Computed values

[PBE0@PBE] RbAgO (I4/mmm, no. 139), under biaxial strain of -1% in the (100) plane: theoretical smallest direct gap = 3.698 eV
[SevenNet-0 (machine-learned potential)] SnSi5C3Ge3 (Cm, no. 8): volume = 15.8 Å³/atom
[PBEsol] Si8C3Ge5 (Cm, no. 8): density of states within about 0.4 eV of the Fermi level = 0.161 states/eV per atom
[r2SCAN] ordered In0.75Ga0.25N (Pm, no. 6), +3% strain applied along the [010] axis: volume = 14.6 Å³/atom
[PBE] wurtzite GaSb, under biaxial strain of +3.6% in the (0001) plane, other dimensions fixed: energy relative to the unstrained cell = 23.98 meV/atom, mean in-plane stress, positive in tension = 3.288 GPa
[PBE] Fe3RhN (Pm-3m, no. 221), under biaxial strain of -1.6% in the (111) plane (remark: doubtful): volume = 11.3 Å³/atom
[r2SCAN] CSi3 (P3m1, no. 156), under biaxial strain of -1% in the (0001) plane: lattice constant a = 3.381 Å, lattice constant c = 11.74 Å, density = 2.752 g/cm³, mean distance to the nearest neighbour = 2.018 Å, shortest distance from Si to its first shell of neighbours = 1.904 Å, longest distance from Si to its first shell of neighbours = 2.346 Å
[PET-OMat-S (machine-learned potential)] B2 AlRh (Pm-3m): longitudinal speed of sound in a polycrystal = 6.260 km/s, transverse speed of sound in a polycrystal = 3.404 km/s, elastic Debye temperature = 474.7 K
[PBE] GaHfAs2F (P-6m2, no. 187): density of states within about 0.2 eV of the Fermi level = 0.124 states/eV per atom
[PBE+rVV10L] HfMoTiN3 (Imm2, no. 44): density of states within about 0.2 eV of the Fermi level = 0.401 states/eV per atom
[PBEsol] YTaO4 (C2/m, no. 12): density = 6.114 g/cm³, mean distance to the nearest neighbour = 1.971 Å, lattice constant a = 13.45 Å, lattice constant b = 3.964 Å, lattice constant c = 7.093 Å, β of the conventional cell = 106.5 °; vs measured: YTaO4 (phase not stated): density 7.5 g/cm³ (Nb-activated phosphor)
[HSEsol] CuAu-I ordered In0.5Ga0.5As (P-4m2, no. 115): theoretical band gap = 0.61 eV; vs measured: In0.5Ga0.5As (alloy, F-43m): band gap 0.72 eV (polycrystal, 300 K, direct, n = 5e16 to 2.5e18 cm-3, photoconductivity)
[PET-OMat-S (machine-learned potential)] V2CO (R-3m, no. 166): lowest optical phonon at the zone centre (negative if imaginary) = 181.2 cm⁻¹
[WC] ordered GaP0.5Sb0.5 (P-4m2, no. 115) (remark: doubtful: the gap is so narrow that the bands may be crossed or inverted): theoretical smallest direct gap = 0.066 eV
[optB88-vdW] body-centered cubic Rb: density of states within about 0.2 eV of the Fermi level = 0.886 states/eV per atom, mean Fermi velocity = 7.294 10⁵ m/s
[r2SCAN] SrNbO3 (P4/mbm, no. 127), uniaxial strain ∥ [001]: +1.6%, transverse dimensions constant: theoretical band gap = 0.00 eV